| Compound | System | Theory | Remark | Result |
|---|---|---|---|---|
| amorphous SiO2 with 4.1 Si-CH3 per nm² | F atom (in BF2; bonded to B; one of 2 alike) of reacted BF3 (split into CH3BF2 (with CH3 from the slab, with no bond to the surface) and F (on Si)), coverage 0.69 per nm² | r²SCAN+rVV10 | one small patch, and a learned potential made the glass; other products may be lower | fluorine–boron bond length 1.33 angstrom; height h above the top non-H atom of the adsorbate-free slab -1.5 angstrom |
| Al$_{2}$O$_{3}$(0001) (α phase, clean surface) | F atom (bonded to B, and to Al of the surface) of intact adsorbed BF3, areal coverage of 0.73 per square nanometer | r²SCAN+rVV10 | partly dissociated, with a bond stretched by over 18% | fluorine–boron bond length 1.63 angstrom; d(F–Al_surf) 1.76 angstrom; height h above the top non-H atom of the adsorbate-free slab 2.1 angstrom |